Calculated properties

Q: What does HSE06 on r²SCAN+rVV10 geometries give for a Pca2_1 ZrO$_2$ (001) slab in vacuum (6 cation layers) (P along [001], double-sided H$_2$O adsorption (2 per face) with 1 H⁺ removed at P+ and re-adsorbed at P−, all per 27 Å² cell) (remark: not checked against measurements; sensitive to the arrangement of H; the k-mesh can miss a band edge)?
A: The electron affinity (from the bulk band edge, polarization's positive face) is 1.31 eV and the electron affinity (from the bulk band edge, polarization's negative face) is 0.68 eV.

Q: What does one-shot HSE06 on r²SCAN+rVV10 orbitals and geometries give for a free-standing (001) film of 2 cation layers cut from polar orthorhombic (Pca21) HfO2 (polar axis c, with 1 × (OH⁻ added on the positive face and H⁺ added on the negative face) per 26 Å² cell) (remark: not checked against measurements; sensitive to the arrangement of H; the k-mesh can miss a band edge)?
A: The electron affinity (from the bulk band edge, polarization's positive face) is 1.52 eV and the electron affinity (from the bulk band edge, polarization's negative face) is 1.20 eV.